DFT results

hydrogen-terminated silicon (111) with one hydrogen atom on each outermost silicon atom, F atom (in CHF2; bonded to C; one of 2 alike) of reacted CF2 (turned into CHF2 (with H from the slab, on Si)), areal coverage of 0.87 per square nanometer; HSE06 ΔSCF on r²SCAN+rVV10 geometries (remark: other products may be lower); core-level F 1s binding energy (from the vacuum level of the adsorbate-free surface, calibrated to one measured line) 691.21 eV
fluorinated m-HfO2(-111) at a coverage of 18.3 F atoms nm⁻², surface F atom (bonded to 2 Hf; 3.0 Å below the adsorbate-free surface's top heavy atom) beside intact adsorbed acetylacetone (enol), areal coverage of 0.76 per square nanometer; r²SCAN ΔSCF on r²SCAN+rVV10 geometries (remark: its lab check passed, but had no case like this; the surface is metastable, as it has a lower form; a bond of the surface opens); core-level F 1s binding energy (from the vacuum level of the adsorbate-free surface, calibrated to one measured line) 693.38 eV
1 ML H(fcc)/Ru(0001), F atom (in ClF; bonded to Cl) of reacted ClF3 (split into ClF2 (on Ru) and F (on Ru)), areal coverage of 0.99 per square nanometer; RPBE ΔSCF on r²SCAN+rVV10 geometries (remark: its lab check passed, but had no case like this; other products may be lower); core-level F 1s binding energy (from the Fermi level, calibrated to one measured line) 683.21 eV
fluorinated m-ZrO2(-111) at a coverage of 18.0 F atoms nm⁻², surface F atom (bonded to 2 Zr; 0.9 Å below the surface's top heavy atom; one of 9 alike); r²SCAN ΔSCF on r²SCAN+rVV10 geometries (remark: its lab check passed, but had no case like this; the surface is metastable, as it has a lower form); core-level F 1s binding energy (from the vacuum level, calibrated to one measured line) 691.89 eV